Computed values

RPBE//r2SCAN+rVV10 run on (01-12) GaF3 with one additional GaF3 unit, reaction Ga* + 3 F* + 2 Zn(C2H5)2(g) → GaF(C2H5)2(g) + 2 ZnF(C2H5)(g) at the added Ga atom (originally bonded to 6 F), A = 2.01 nm² per surface cell (remark: r2SCAN+rVV10 missed its lab check on which materials etch) finished: overall reaction energy, normalised to the number of atoms removed = 0.07 eV